DFT results

At the RPBE//rev-vdW-DF2 level, the dissociation of adsorbed CH3OH into adsorbed CH3O and H on CH2CHCH2-precovered Rh(111) (3.0 CH2CHCH2 per nm²) (1.01 nm² cell) (remark: it binds differently on the clean surface) shows an energy of the transition state less that on the clean surface, both relative to the gas of 0.30 eV.